Calculated properties

DFT-r2SCAN gives the MgPb2Ba3O8 (2 1 1) surface in Pm (remark: may be polar) a surface energy σ of 0.6 J/m².
DFT-r2SCAN gives the Ga16Sr8S31 (-1 1 1) surface in P1 a surface energy σ of 0.5 J/m².
DFT-r2SCAN predicts that the Zn2IrY (0 0 1) surface in Cmcm has a surface energy σ of 1.2 J/m².
DFT-r2SCAN predicts that the In7Ag16B8AsS32 (1 0 1) surface in I-4 has a surface energy σ of 0.4 J/m².
DFT-r2SCAN predicts that the Mn2YGeC (1 1 1) surface in Cmcm has a surface energy σ of 1.6 J/m².
DFT-r2SCAN gives the (110) surface of Tb3GaO6 in Cmc21 a surface energy σ of 1.1 J/m².
DFT-r2SCAN predicts that the alpha-sodium disilicate (1 0 0) surface has a surface energy σ of 0.4 J/m².
r²SCAN+rVV10 predicts that the FeSb2Se4 (10-11) surface in R-3m has a surface energy σ of 0.3 J/m².
DFT-r2SCAN gives the Mn3Ca8N8 (1 0 0) surface in C2/m a surface energy σ of 1.0 J/m².
r²SCAN+rVV10 gives the (1 0 0) surface plane of sodium silicide (NaSi) in C2/c a surface energy σ of 0.3 J/m².
DFT-r2SCAN gives the (111) surface of Sr2AuBi in Fm-3m a surface energy σ of 0.5 J/m².
DFT-r2SCAN predicts that the (11-22) surface of Lu8Y7CrO24 in P-3m1 has a surface energy σ of 1.4 J/m².
DFT-r2SCAN predicts that the Ga2Pd3Y (21-31) surface in P6/mmm has a surface energy σ of 1.3 J/m².
DFT-r2SCAN predicts that the Ta16CuLi15O48 (1 0 -1) surface in P-1 (remark: may be polar) has a surface energy σ of 1.0 J/m².
DFT-r2SCAN predicts that the orthorhombic NiTiSi (0 1 3) surface in Pnma (nonmagnetic calculation) has a surface energy σ of 2.5 J/m².
DFT-r2SCAN gives the LiCa7O16 (0 1 1) surface in P1 (remark: may be polar) a surface energy σ of 0.7 J/m².
DFT-r2SCAN gives the CuSr2O2Se (1 0 2) surface in P4/mmm a surface energy σ of 0.9 J/m².
DFT-r2SCAN predicts that the (211) surface of Ta2V3Si3 in Ibam has a surface energy σ of 2.6 J/m².
r²SCAN+rVV10 predicts that the Sc6O5 (2 0 -1) surface in C2/m has a surface energy σ of 1.6 J/m².
DFT-r2SCAN gives the (11-20) surface plane of indium hydroxide (In(OH)3) in R-3 a surface energy σ of 0.8 J/m².
r²SCAN+rVV10 predicts that the (411) surface of rock-salt CaO in Fm-3m has a surface energy σ of 1.6 J/m². In experiments on CaO (Fm-3m), the mean surface energy is 1.31 J/m² (heat of solution).
DFT-r2SCAN predicts that the FER-type zeolite silica (0 0 1) surface in Immm (remark: may be polar) has a surface energy σ of 1.2 J/m². In the lab, SiO2 (amorphous) shows a mean surface energy of 0.26 J/m² (296 K, total surface energy, anhydrous, heat of solution).
DFT-r2SCAN gives the (210) surface of BaCu2Te2 in Pnma (remark: may be polar) a surface energy σ of 0.4 J/m².
r²SCAN+rVV10 gives the (10-11) surface of B6P in R-3m a surface energy σ of 2.9 J/m².
DFT-r2SCAN gives the SnGe2Si (1 0 3) surface in I-42d a surface energy σ of 1.1 J/m².
r²SCAN+rVV10 predicts that the Bi2Au2Ca3 (1 1 0) surface in Immm has a surface energy σ of 0.6 J/m².
DFT-r2SCAN gives the RhThSi3 (1 0 0) surface in I4mm a surface energy σ of 1.4 J/m².
DFT-r2SCAN predicts that the (112) surface of LaMg6Ge2 in P4/mmm has a surface energy σ of 0.8 J/m².
r²SCAN+rVV10 gives the (001) surface of Ag2HgGeTeSe3 in Cm a surface energy σ of 0.3 J/m².
DFT-r2SCAN gives the RhCoTi2 (1 1 0) surface in P4/mmm a surface energy σ of 2.1 J/m².
r²SCAN+rVV10 gives the (1 0 0) surface plane of potassium calcium bromide (KCaBr3) in Pnma a surface energy σ of 0.4 J/m².
r²SCAN+rVV10 gives the ScY5N6 (1 0 -1) surface in C2/m a surface energy σ of 1.3 J/m².